Compound, Space group, Functional, Result
Au5 Bi1 Pd6, Immm, r²SCAN, elastic constant (C11) 199 GPa; elastic constant (C12) 145 GPa; elastic constant (C13) 115 GPa; elastic constant (C22) 177 GPa; elastic constant (C23) 148 GPa; elastic constant (C33) 196 GPa
RbInVBr6, P-31c, r²SCAN+U+rVV10, mean Bader charge (Rb) 0.87 e; mean Bader charge (In) 1.53 e; mean Bader charge (V) 1.37 e; mean Bader charge (Br) -0.63 e
V2Ru, I4/mmm, r²SCAN, quadrupole coupling size (Ru) 21.4 MHz; highest NQR line (Ru) 6.41 MHz
Cs2 Hf1 Li2 S4, C2/m, r²SCAN, mean electron mass 0.59 electron masses
B3 Dy2 Na3 O9, Amm2, r²SCAN, hole mass (along a) 1.7 m_e; hole mass (along c) 2.6 m_e; hole mass (along b) 6.5 m_e
Sc2InC, P63/mmc, r²SCAN, shear modulus 61.4 GPa; Young's modulus 150 GPa; Poisson ratio 0.22; density 4.85 g/cm³; hydrostatic bulk modulus 90.1 GPa; universal anisotropy index 0.29
Cu3 Pd1 Zn6, P21/m, r²SCAN, states at the Fermi level 0.25 per eV per atom
EuFe2P2, I4/mmm, r²SCAN, interband ε2 (0.5 eV) 46; interband ε2 (0.75 eV) 35; interband ε2 (1 eV) 22; interband ε2 (1.25 eV) 22; interband ε2 (1.5 eV) 23; interband ε2 (2 eV) 20
Au2 Bi4 Pd9, P-3m1, r²SCAN, mean Bader basin volume (Pd) 17.1 Å³; mean Bader basin volume (Au) 20.5 Å³; mean Bader basin volume (Bi) 20.0 Å³
Rb2CaThSe4, P2/m, r²SCAN+rVV10, "band centre from the valence band top (filled shells, Se 4p) -1.20 eV"
Au1 C1 Ir1 La2, P4/mmm, r²SCAN, reflectance (450 nm) 46 %; reflectance (550 nm) 47 %; reflectance (633 nm) 51 %; reflectance (650 nm) 52 %
Br5 Cu1 Fe1 K1, P1, r²SCAN+U+rVV10, net moment 0.00 μB per atom